First-principles data

| compound | space group | system | method | calculated band gap [eV] | experimental value |
|---|---|---|---|---|---|
| L10 NiPt | #123 | under +3% shear between [001] and [100] | LDA (VWN) | 0.00 | unstrained Pt0.5Ni0.5 (alloy, disordered fcc, Fm-3m): band gap = 0 eV (a metal, no gap) |
| Rh2O3(II)-type Fe$_2$O$_3$ | - | (100)-plane biaxial strain: -2.25% | HSE06 | 2.12 | unstrained Fe2O3 (α, R-3c): band gap = 2.2 eV (pure) |